Task: estimate the DFT-r2SCAN result for a neutral missing Pd atom (site 3 of 7) in Ag₃Pd₁₃ in Amm2 (periodic cell with 32 atoms).
Answer: density of electronic states g(E) within roughly 0.4 eV on either side of the Fermi level 1.315 states/eV per atom

Q: What does optB86b-vdW+U give for TiHf2NbO8 in Cmm2?
A: The density of electronic states g(E) within roughly 0.4 eV on either side of the Fermi level is 0.066 states/eV per atom, the spin polarization P close to the Fermi level is 45.22 % and the largest on-site spin moment is 0.855 μB.

Task: estimate the DFT-PBEsol result for ordered CoAs₀.₂₅Sb₀.₇₅ in Pmm2.
Answer: density of electronic states g(E) within roughly 0.4 eV on either side of the Fermi level 0.708 states/eV per atom

Q: What does DFT-r2SCAN give for V2CrC2 in Cmc21?
A: The density of electronic states g(E) within roughly 0.4 eV on either side of the Fermi level is 0.631 states/eV per atom and the energy of mixing ΔE_mix (reference states: Cr₃C₂ and V₃C₂, both in space group Cmcm) is 10.43 meV/atom.

Q: What does TPSS give for SnAl₅W₂Hf₄ in P2/m (distant dopant pair)?
A: The density of electronic states g(E) within roughly 0.4 eV on either side of the Fermi level is 0.615 states/eV per atom.

Task: estimate the DFT-PBEsol result for As replacing Si (site 2 of 4) in Mo₃Ti₄HfSi₈ in Pmm2 (1 of 16 replaced).
Answer: density of electronic states g(E) within roughly 0.4 eV on either side of the Fermi level 0.571 states/eV per atom

Task: estimate the OFR2 result for Co replacing Mn in dimanganese boride (Mn₂B) in I4/mcm (1 of 16 replaced) (remark: doubtful).
Answer: density of electronic states g(E) within roughly 0.4 eV on either side of the Fermi level 0.760 states/eV per atom, spin polarization P close to the Fermi level 9.54 %, net μ_spin per cell 0.608 μB and largest on-site spin moment 1.858 μB

Task: estimate the DFT-PBEsol result for RhMoZr₂ in Fm3̄m (remark: doubtful).
Answer: density of electronic states g(E) within roughly 0.4 eV on either side of the Fermi level 0.834 states/eV per atom

Q: What does r2SCAN+rVV10 give for SnPd₅Se in P4/mmm?
A: The density of electronic states g(E) within roughly 0.4 eV on either side of the Fermi level is 0.547 states/eV per atom.

Q: What does rVV10 give for a neutral missing Se atom (site 4 of 5) in Pt₄SnSe₁₀ in P3̄m1 (periodic cell with 45 atoms)?
A: The density of electronic states g(E) within roughly 0.4 eV on either side of the Fermi level is 0.301 states/eV per atom.

Task: estimate the DFT-PBEsol result for a neutral missing Nb atom (site 1 of 3) in Nb₅Ge in Cmmm (periodic cell with 24 atoms).
Answer: density of electronic states g(E) within roughly 0.4 eV on either side of the Fermi level 0.849 states/eV per atom

Task: estimate the HSE12s result for Ti substituting for Ta (site 1 of 2) in Ta4Nb3C7 in R-3m (25% Ti).
Answer: density of electronic states g(E) within roughly 0.4 eV on either side of the Fermi level 0.256 states/eV per atom

Task: estimate the DFT-r2SCAN result for neutral Tl on the Ca site in Tl₃Ca in Pm3̄m (periodic cell with 32 atoms).
Answer: density of electronic states g(E) within roughly 0.4 eV on either side of the Fermi level 0.502 states/eV per atom

Q: What does r2SCAN+SOC give for Au substituting for Mo (11-fold site) in Mo3Al8 in C2/m (16.7% Au)?
A: The density of electronic states g(E) within roughly 0.4 eV on either side of the Fermi level is 0.284 states/eV per atom.

Task: estimate the r2SCAN+rVV10+SOC result for a neutral missing C atom in Nb₂Hf₂CN₃ in P4/mmm (periodic cell with 32 atoms).
Answer: density of electronic states g(E) within roughly 0.4 eV on either side of the Fermi level 0.376 states/eV per atom

Q: What does r2SCAN+SOC give for Si replacing In in Ni3Sn-type InTi₃ (1 of 6 replaced)?
A: The density of electronic states g(E) within roughly 0.4 eV on either side of the Fermi level is 1.031 states/eV per atom.

Q: What does DFT-PBEsol give for Cd replacing In in InPt₂S₃ in P3̄m1 (16.7% Cd doping)?
A: The density of electronic states g(E) within roughly 0.4 eV on either side of the Fermi level is 0.283 states/eV per atom.

Task: estimate the DFT-r2SCAN result for neutral Ti on the Ag site in Al₂AgTi in P4/mmm (periodic cell with 32 atoms).
Answer: density of electronic states g(E) within roughly 0.4 eV on either side of the Fermi level 0.547 states/eV per atom

Q: What does DFT-PBEsol give for Al replacing In in In₂Mg₆N in P4/mmm (1 of 8 replaced)?
A: The density of electronic states g(E) within roughly 0.4 eV on either side of the Fermi level is 0.324 states/eV per atom.

Task: estimate the DFT (LDA) result for Al₂NiRu₂Nb in Amm2.
Answer: density of electronic states g(E) within roughly 0.4 eV on either side of the Fermi level 0.553 states/eV per atom

Task: estimate the DFT-PBEsol result for Sc substituting for Ti in TiAg4 in C2/m (1 in 6).
Answer: density of electronic states g(E) within roughly 0.4 eV on either side of the Fermi level 0.578 states/eV per atom

Task: estimate the DFT-PBEsol result for neutral Rh on the Ag site in Ga₂AgRh₂ in P4/mbm (periodic cell with 30 atoms).
Answer: density of electronic states g(E) within roughly 0.4 eV on either side of the Fermi level 0.446 states/eV per atom

Task: estimate the HSE06+D3(BJ) result for a neutral missing Te atom (next to 3 Ta) in TaZrS₂Te₂ in P3m1 (periodic cell with 24 atoms).
Answer: density of electronic states g(E) within roughly 0.4 eV on either side of the Fermi level 0.238 states/eV per atom

Q: What does DFT-HSE06 give for Ru3PtPd2Si3 in Pm?
A: The density of electronic states g(E) within roughly 0.4 eV on either side of the Fermi level is 0.448 states/eV per atom.